Within DFT-PBE, a neutral B interstitial ($\mathrm{B_{i}}$) in NbAl$_{12}$ (Im$\bar{3}$, cubic) (26-atom supercell, Al-rich conditions) (remark: doubtful: it includes the strain energy of another functional's geometry) is found to have a formation energy of 0.5 eV.
Within PBE+D3(BJ), the (110) surface of rock-salt LiCl (Fm-3m) (7.2 Å film) is found to have a calculated smallest direct gap of 5.102 eV. When bulk LiCl (rock salt, Fm-3m) is measured, the band gap is 9.4 eV (mostly low-temperature values).
A Hf-for-Mo substitution ($\mathrm{Hf_{Mo}}$) in MoCrC$_{2}$ (P6$_{3}$/mmc, hexagonal) (1/8 substitution) was studied in SevenNet-l3i5 (machine-learned potential), where its substitution energy equals -0.5 eV.
A neutral Sn monovacancy ($\mathrm{V_{Sn}}$) in TaSiCSn (Pmm2, orthorhombic) (32-atom supercell, referenced to the pure elements) was studied in DFT-PBE, where its formation energy equals 0.0 eV.
the (10$\bar{1}$0) hcp Co surface (P6$_{3}$/mmc, hexagonal) (12.8 Å thick layer) was studied in DFT-PBEsol, where its density of states within about 0.2 eV of the Fermi level equals 0.881 states/eV per atom, its spin polarisation near the Fermi level equals -62.79 % and its largest spin moment on one atom equals 1.827 μB.
Within HSE06@PBE, the (010) surface of SnSiO4 (Cmmm) (13.0 Å film) is found to have an ionization potential of 8.6 eV.
Within DFT-PBE, a neutral Au monovacancy ($\mathrm{V_{Au}}$) in LaAu$_{2}$ (Imma, orthorhombic) (24 atoms/cell) is found to have a mean outward shift of the defect site's first shell of neighbours of -0.213 Å and a largest shift of a host atom of 0.228 Å.
A neutral Sr monovacancy ($\mathrm{V_{Sr}}$) in cubic SrTiO$_{3}$ (35-atom supercell, referenced to the pure elements) was studied in DFT-PBE, where its formation energy equals 8.3 eV.